Task: estimate the EAM (force field) result for W2Pd3Pt3 [C222, no. 21].
Answer: highest zone-center phonon frequency of the computed cell 193.8 cm-1 and formation energy referenced to the I4/mmm phases of WPd3 and WPt3 -9.748 meV atom⁻¹